First-principles data

Formula & Symmetry & Functional & Remark & Maximum zone-center phonon frequency (no LO-TO splitting) [1/cm] \\
\hline
Rb2PdO2 & Cmc21 & GGA-PBEsol & without LO-TO splitting & 522 \\